Calculations on a (100)-oriented Ca1 Ge2 Pt1 Si1 surface (I4mm) (slab thickness = 17.4 Å) with HSE06 yield a calculated E_gap of 0.00 eV.